Simulation summary

ωB97X-D3(BJ) gives the activated complex in the gas-phase protolytic reaction between SiH(CH3)3 and CH3CH2OH that yields Si(CH3)3(OCH2CH3) and H2 (singlet path) a forming H–H bond length of 1.20 angstrom and a Mayer bond order (MBO) of the H–H bond being formed of 0.34.

ωB97X-D3(BJ) gives the transition state of the gas-phase protolysis TaH3Cp2 + N2H4 → TaH2(NH2NH)Cp2 + H2 (singlet path) a forming H–H bond length of 1.57 angstrom and a Mayer bond order (MBO) of the H–H bond being formed of 0.20.